GFN1-xTB (tight binding) gives Ge8SiC7 [P3m1] (-0.8% biaxial strain in the (0001) plane) (remark: doubtful: it relaxed to a cell whose proportions differ from the given one's by over 8%) a DOS within ~0.4 eV of EF of 0.247 states/eV per atom, an energy difference ΔE with respect to the unstrained lattice of 1.510 meV per atom and a half-trace of the in-plane stress tensor (compression negative) of -2.062 GPa.

BEEF-vdW predicts that Al3Cu7 [Cm] has a DOS within ~0.2 eV of EF of 0.218 states/eV per atom.

evGW0@r2SCAN predicts that MgCdZnSe3 [No. 186] has a theoretical electronic band gap of 2.45 eV.

r²SCAN predicts that Mg2Hg2BeZn3S8 [No. 6] has a directional harmonic mean hole mass ⟨1/mh*⟩⁻¹ of 0.576 m₀ and a median optical transition energy E_med of 6.555 eV.

AM05 gives Ni3Co2 [No. 65] (remark: doubtful: it includes the strain energy of another functional's geometry) a ΔEf of 0.09 eV per atom.

PET-OMAD-S (machine-learned potential) gives BaSbO3 [No. 221] (pressurized to 2 GPa) a G_VRH of 74.57 GPa, a Young's modulus (Voigt–Reuss–Hill average) of 187.9 GPa, a second-order elastic constant C11 of 256.8 GPa, a second-order elastic constant C12 of 67.44 GPa, a second-order elastic constant C44 of 63.53 GPa and a νH of 0.260.

r2SCAN+D3(BJ) gives Sn2SSe3 [Cm] (Cm order with 50% unlike pairs) an average volume per atom of 32.1 Å^3/atom.

r²SCAN predicts that Al4GaNP4 [Imm2] has a CBM effective mass of 0.24 m₀.

HSE06 predicts that KAlO2 [Pbca] (+0.8% biaxial strain in the (001) plane) has a CBM effective mass of 0.43 m₀.

AM05 gives CrPt2In [No. 123] (remark: doubtful: it includes the strain energy of another functional's geometry) a ΔEf of -0.20 eV per atom.

rVV10 gives C2N2Se4 [No. 14] a ΔEf of 0.39 eV per atom.

AM05+U predicts that FeZnPb2O6 [No. 146] has a net magnetic moment μ of 0.43 μB per atom.

mBEEF predicts that NbCo6Ti5 [Cmmm] (at 8 GPa) has a net magnetic moment μ of 0.55 μB per atom.

LDA gives Co2Rh5Pt [I4/mmm] (remark: doubtful: it includes the strain energy of another functional's geometry) a ΔEf of 0.05 eV per atom.

PBEsol gives Cs2CuBiCl6 [No. 139] (lattice fixed to that of Cs2CuAuCl6) (remark: doubtful) a mean nearest-neighbour distance of 2.678 Å.

r²SCAN predicts that HfTi2Cr2N5 [No. 160] (R3m ordered phase, 30% dissimilar pairs) (remark: not the ground state; doubtful) has a ΔEf of -1.45 eV per atom.

SevenNet-l3i5 (machine-learned potential) gives Al4Nb3C6 [No. 166] a ΔEf of -0.32 eV per atom.

HISS gives Co4Pt5Cu [No. 123] ((001) plane strained biaxially by +3%) a theoretical electronic band gap of 0.00 eV.

PET-OMat-S (machine-learned potential) gives PdAgZnCd [F-43m] (remark: without LO-TO splitting) an ω_max(Γ) of 153 1/cm.

HISS predicts that Ni3Ga [No. 139] (uniaxially strained by +0.75% along [110]) has a theoretical electronic band gap of 0.00 eV. In experiments on unstrained Ni3Ga (Cu3Au type, Pm-3m), the band gap is 0 eV (a metal, no gap).

mBJ predicts that chalcopyrite-type CuPN2 (uniaxially strained by -2.4% along [001]) has a median optical transition energy E_med of 9.127 eV.

LDA predicts that CoAu2SnIn [No. 156] (ferromagnetic) has a DOS within ~0.4 eV of EF of 0.700 states/eV per atom, a spin polarization near EF of -36.90 % and a largest local magnetic moment (spin contribution) of 0.690 μB.

r2SCAN+rVV10 predicts that AlSbSe [No. 11] (remark: doubtful: it includes the strain energy of another functional's geometry) has a ΔEf of -0.54 eV per atom.

PBEsol+DMFT predicts that Nb2C [No. 164] has a maximum dynamically screened moment of a d shell in the paramagnetic state of 0.038 μB, a maximum instantaneous local moment of a d shell of 1.682 μB and a mass enhancement m*/m of 1.078.

SevenNet-l3i5 (machine-learned potential) predicts that Zr3CrSi4C8 [No. 1] (remark: without LO-TO splitting) has an ω_max(Γ) of 835 1/cm.

r2SCAN+D3(BJ) gives C8H6O4S2W [No. 2] a CBM effective mass of 3.22 m₀.

r²SCAN predicts that Zr6SiAs2 [P-62m] (on the lattice of Zr6SiSb2) has a second-order elastic constant C33 of 166.1 GPa, a second-order elastic constant C44 of 62.90 GPa, a νH of 0.229, a longitudinal acoustic velocity (polycrystalline average) of 5.221 km s⁻¹, a transverse wave speed cT in a polycrystalline solid of 3.095 km s⁻¹ and a Debye temperature from elastic constants of 365.6 K.

PBEsol gives MgLa2Cu3Al4 [P-4m2] (-3.6% biaxial strain in the (100) plane) a theoretical electronic band gap of 0.00 eV.

PBEsol gives HfIn2F8 [No. 12] an average volume per atom of 17.6 Å^3/atom.

HSE06 gives C4H7BrINTe2 [No. 9] (uniaxially strained by +1% along [001]) an a of 18.69 Å, a b-axis length of 6.521 Å, a lattice parameter c of 13.47 Å, a volumetric mass density of 2.958 g/cm3, a mean nearest-neighbour distance of 1.471 Å and a shortest H nearest-neighbour distance of 1.085 Å.

LDA predicts that Rb3Cl2Br [No. 164] has an average volume per atom of 33.9 Å^3/atom.

PET-OMat-S (machine-learned potential) predicts that WAlCu [No. 107] has a lowest q = 0 optical phonon frequency ν_opt (minus sign if imaginary) of 127.7 1/cm.